Calculated properties

2H-WSe2 [P63/mmc], interstitial H; DFT-HSE06 (remark: not checked against measurements); ZPL energy for hole capture by the 0 charge state: 1.12 eV; dFC (hole capture, initial charge state 0): 0.41 eV; ⟨ħω⟩ (h⁺ capture, initial q = 0): 35 meV; lower bound on the HR factor for hole capture at charge 0: 11.7; classical activation energy for non-radiative capture of a hole by the defect with charge 0: 0.31 eV; PL peak position for radiative hole capture by the 0 charge state: 0.71 eV
hexagonal BN, Mn_B center; DD-RSH-CAM (remark: this method missed its lab check on levels); ZPL energy for hole capture by the -1 charge state: 3.53 eV; dFC (hole capture, initial charge state -1): 0.55 eV; ⟨ħω⟩ (h⁺ capture, initial q = -1): 122 meV; lower bound on the HR factor for hole capture at charge -1: 4.5; classical activation energy for non-radiative capture of a hole by the defect with charge -1: 4.08 eV; PL peak position for radiative hole capture by the -1 charge state: 2.99 eV
beta-N4Si3, K_Si center; r2SCAN with HSE06 band edges + a polaron self-interaction correction (remark: an unsure finite-size correction); zero-phonon line (ZPL) for electron capture at q = -2: 2.66 eV; Franck–Condon shift for electron capture at charge -2: 0.80 eV; average phonon energy for electron capture in charge state -2: 94 meV; lower bound on the HR factor for electron capture at charge -2: 8.5; classical electron capture barrier ΔEb (initial charge -2): 1.07 eV; full width at half maximum of the emission band at 300 K for electron capture at charge -2: 0.67 eV
Si2ON2 [Cmc21], B on O's site; DD-RSH-CAM; zero-phonon line (ZPL) for electron capture at q = +1: 4.61 eV; Franck–Condon shift for electron capture at charge +1: 1.72 eV; average phonon energy for electron capture in charge state +1: 79 meV; classical electron capture barrier ΔEb (initial charge +1): 1.20 eV; vertical emission energy for radiative electron capture by the +1 state: 2.88 eV; full width at half maximum of the emission band at 300 K for electron capture at charge +1: 0.91 eV
anosovite-type N5Ta3, Cr_Ta center, occupying 8f with 6 N neighbours at an average 2.09 Å; DFT-HSE06 (remark: this method missed its lab check on levels); zero-phonon line (ZPL) for electron capture at q = -1: 1.27 eV; Franck–Condon shift for electron capture at charge -1: 0.73 eV; average phonon energy for electron capture in charge state -1: 73 meV; lower bound on the HR factor for electron capture at charge -1: 10.0; classical electron capture barrier ΔEb (initial charge -1): 0.10 eV
monoclinic HfO2, Fe_i center; r2SCAN with HSE06 band edges (remark: a lower state may be missing); ZPL energy for hole capture by the +1 charge state: 3.27 eV; dFC (hole capture, initial charge state +1): 1.11 eV; ⟨ħω⟩ (h⁺ capture, initial q = +1): 61 meV; lower bound on the HR factor for hole capture at charge +1: 18.1; classical activation energy for non-radiative capture of a hole by the defect with charge +1: 1.04 eV; luminescence band width at 300 K for capture of a hole by the defect with charge +1: 0.68 eV
As2Se3 [C2/m], interstitial Zn; r2SCAN+rVV10 with HSE06 band edges (remark: a lower state may be missing; this method missed its lab check on levels); ZPL energy for hole capture by the +1 charge state: 0.62 eV; dFC (hole capture, initial charge state +1): 0.54 eV
hafnium zirconium oxide HfZrO4 [P-1], Br_O center, ordered alloy, Wyckoff 2i, site environment 1 Hf + 2 Zr + 1 O, d_avg = 2.20 Å; DD-RSH-CAM (remark: a lower state may be missing; this method missed its lab check on levels); ZPL energy for hole capture by the 0 charge state: 5.61 eV; dFC (hole capture, initial charge state 0): 0.89 eV; ⟨ħω⟩ (h⁺ capture, initial q = 0): 68 meV; lower bound on the HR factor for hole capture at charge 0: 13.2; classical activation energy for non-radiative capture of a hole by the defect with charge 0: 6.22 eV; PL peak position for radiative hole capture by the 0 charge state: 4.72 eV
polar orthorhombic O2Zr, Y_Zr center; r2SCAN with HSE06 band edges + a polaron self-interaction correction (remark: a charge may not be stable; this method missed its lab check on levels); zero-phonon line (ZPL) for electron capture at q = 0: 4.77 eV; Franck–Condon shift for electron capture at charge 0: 1.07 eV; average phonon energy for electron capture in charge state 0: 55 meV; lower bound on the HR factor for electron capture at charge 0: 19.5; classical electron capture barrier ΔEb (initial charge 0): 3.19 eV; full width at half maximum of the emission band at 300 K for electron capture at charge 0: 0.64 eV
2H-MoS2 [P6_3/mmc], As_i center; r2SCAN+rVV10 with HSE06 band edges (remark: a lower state may be missing); ZPL energy for hole capture by the 0 charge state: 0.82 eV; dFC (hole capture, initial charge state 0): 0.08 eV; ⟨ħω⟩ (h⁺ capture, initial q = 0): 25 meV; lower bound on the HR factor for hole capture at charge 0: 3.3; classical activation energy for non-radiative capture of a hole by the defect with charge 0: 1.71 eV; luminescence band width at 300 K for capture of a hole by the defect with charge 0: 0.16 eV
zinc-blende GeSi, Pt_Ge center; r2SCAN with HSE06 band edges; ZPL energy for hole capture by the -1 charge state: 0.70 eV
zinc-blende SeZn, Sb_Zn center; DFT-HSE06; ZPL energy for hole capture by the 0 charge state: 1.85 eV; dFC (hole capture, initial charge state 0): 0.52 eV; ⟨ħω⟩ (h⁺ capture, initial q = 0): 15 meV; lower bound on the HR factor for hole capture at charge 0: 34.0; classical activation energy for non-radiative capture of a hole by the defect with charge 0: 0.85 eV; PL peak position for radiative hole capture by the 0 charge state: 1.33 eV